Task: estimate the PBE0-D3(BJ) result for the gas-phase reaction SiMe2Cl2 + H2O → SiMeCl2(OH) + CH4 (remark: not checked against measurements; the barrier from the reactants' complex may be much higher).
Answer: activation enthalpy at 298 K (one step, from separated reactants) 176.4 kJ/mol and activation entropy at 298 K and 1 bar (one step, from separated reactants) -150 J/(mol K)

Q: What does CCSD(T)//PBE0-D3(BJ) give for the gas-phase reaction Pt(MeCp)Me3 + H2O → Pt(MeCp)Me2(OH) + CH4 (remark: not checked against measurements; the barrier from the reactants' complex may be much higher)?
A: The activation enthalpy at 298 K (one step, from separated reactants) is 183.7 kJ/mol.

Task: estimate the PBE0-D3(BJ) result for the gas-phase reaction V(NMe2)4 + NH3 → V(NH2)(NMe2)3 + HNMe2 (remark: not checked against measurements; the barrier from the reactants' complex may be much higher).
Answer: activation enthalpy at 298 K (one step, from separated reactants) 65.4 kJ/mol and activation entropy at 298 K and 1 bar (one step, from separated reactants) -165 J/(mol K)

Q: What does ωB97M-V//ωB97X-D3(BJ) give for the NiH(tmeda)Cl + SiH3SiH2Cl product channel of the gas-phase Ni(tmeda)Cl2 + Si2H6 reaction (tmeda: tetramethylethylenediamine) (remark: not checked against measurements; the saddle lies below the separated products)?
A: The activation enthalpy at 298 K (from separated reactants, triplet path) is 77.3 kJ/mol.

Task: estimate the ωB97M(2)//PBE0-D3(BJ) result for the gas-phase reaction GeH3(OMe) → GeH2 + MeOH (remark: not checked against measurements).
Answer: activation enthalpy at 298 K (one step) 237.4 kJ/mol

Task: estimate the ωB97M-V//PBE0-D3(BJ) result for the gas-phase reaction Ni(dmap)2 + H2 → NiH(dmap) + Hdmap (dmap: 1-dimethylamino-2-propoxo) (remark: not checked against measurements; the saddle lies below the separated products; unsure, as CCSD(T) disagrees; a ground state's spin is unsure; spin-contaminated; the products need a change of spin; oxidative addition wasn't searched).
Answer: activation enthalpy at 298 K (one step, from separated reactants) 127.8 kJ/mol, Gibbs energy of activation at 298 K and 1 bar (one step, from separated reactants) 160 kJ/mol, Gibbs energy of activation at 500 K and 1 bar (one step, from separated reactants) 184 kJ/mol and Gibbs energy of activation at 700 K and 1 bar (one step, from separated reactants) 208 kJ/mol

Q: What does ωB97M-V//PBE0-D3(BJ) give for the gas-phase reaction Li(OiPr) → Li(OH) + propene (remark: not checked against measurements)?
A: The activation enthalpy at 298 K (one step) is 241.6 kJ/mol, the Gibbs energy of activation at 298 K and 1 bar (one step) is 241 kJ/mol, the Gibbs energy of activation at 500 K and 1 bar (one step) is 241 kJ/mol and the Gibbs energy of activation at 700 K and 1 bar (one step) is 241 kJ/mol.

Task: estimate the r2SCAN-D4//ωB97X-D3(BJ) result for the gas-phase oxidative addition MoCp2 + NH3 → MoH(NH2)Cp2 (remark: the same calculation in ωB97M-V missed its lab check on activation energies).
Answer: activation enthalpy at 298 K (from separated reactants, singlet path) 46.6 kJ/mol